Simulation summary

* ordered Ga0.5Al0.5N in P3m1, no. 156, +4.5% shear strain between [0001] and [1-100]: HSE06@PBE calculated band gap E_g 3.79 eV
* AgLi2F3 in Immm, at 4.5 GPa: PBE0@PBE calculated band gap E_g 4.23 eV